Simulation summary

Formula & Case & Method & Remark & Bader charge transfer from defect to electrode, in electrons gained by the electrode & d(Y–O), shortest bond of the Y atom [Å] & Bader charge of the Y atom [e] \\
\hline
substitutional Y on the Hf site in the TiN(001)/m-HfO2(010)/TiN(001) MIM stack, O-rich by 3.7 per nm² & 2.8 Å from the electrode surface plane at interface 1, coordinated by 6 O, 9.4×10¹³ cm⁻² & r2SCAN & one site in one model & -0.27 & 2.140 & 2.25 \\